{"formula": "Pb2Cd2Se2TeS", "sg": "Pc", "case": "2 + 2 superlattice", "xc": "r²SCAN", "volume [Å³/atom]": 27.3}
{"formula": "TiSeTe", "case": "nanosheet, two layers, parallel, Se over Ti", "xc": "PBE+D3(BJ)", "a-axis lattice constant [Å]": 3.570, "⟨dNN⟩ [Å]": 2.609, "vertical distance between the top and bottom atoms [Å]": 9.818, "centre-to-centre interlayer spacing [Å]": 6.495}
{"formula": "CdHgS2", "sg": "Pmn21", "xc": "GGA-PBEsol", "remark": "doubtful: the gap is so narrow that the bands may be inverted", "directionally averaged hole effective mass (harmonic mean) [m_e]": 0.091}
{"formula": "ordered ZnTe0.25Se0.25S0.5", "sg": "Cm", "case": "1 + 1 superlattice", "xc": "r²SCAN", "avg. distance from Se to its 4 NNs [Å]": 2.463, "avg. distance from Te to its 4 NNs [Å]": 2.574}
{"formula": "silicon", "case": "nanosheet, two layers, parallel, Si over a hollow", "xc": "LDA", "work function [eV]": 5.09}
{"formula": "calcium chloride", "case": "nanosheet, two layers, turned 180°, Cl over Cl", "xc": "PBE+D3(BJ)", "bilayer binding energy [J m-2]": 0.107}
{"formula": "Y2TlInO2Se2", "sg": "Pmm2", "case": "1 + 1 superlattice", "xc": "MACE-MPA-0 (machine-learned potential)", "volume [Å³/atom]": 29.6}
{"formula": "tin disulfide", "case": "nanosheet, two layers, turned 180°, S over S", "xc": "LDA", "E_vac − E_CBM [eV]": 5.60}
{"formula": "ordered Na0.5Li0.5BiTe2", "sg": "Pmma", "case": "2 + 2 superlattice", "xc": "r²SCAN", "remark": "doubtful: differences from other cells or methods may come from unequal k-meshes, smearings or other settings", "directionally averaged hole effective mass (harmonic mean) [m_e]": 0.600}
{"formula": "HfGe", "sg": "P6_3/mmc", "xc": "SCAN", "remark": "doubtful: it includes the strain energy of another functional's geometry", "E_form [eV/atom]": -0.53}
{"formula": "AgInS2", "sg": "P-4m2", "xc": "MACE-MPA-0+D3(BJ) (machine-learned potential)", "E_form [eV/atom]": -0.47}
{"formula": "AgCuNiIn", "sg": "P4/mmm", "case": "1 + 1 superlattice", "xc": "MACE-MPA-0 (machine-learned potential)", "E_form [eV/atom]": 0.03}
{"formula": "C", "case": "sheet", "xc": "LDA", "remark": "doubtful", "work function [eV]": 4.48}
{"formula": "CdI2", "case": "sheet, two layers, turned 180°, I over a deeper I", "xc": "HSE06@PBE", "calculated direct gap Eg,dir [eV]": 3.361}
{"formula": "WS2", "case": "sheet", "xc": "HSEsol", "E_vac − E_CBM [eV]": 3.68}
{"formula": "Y4AlInN6", "sg": "Pmmn", "case": "2 + 2 superlattice", "xc": "LDA", "me* [m_e]": 0.31}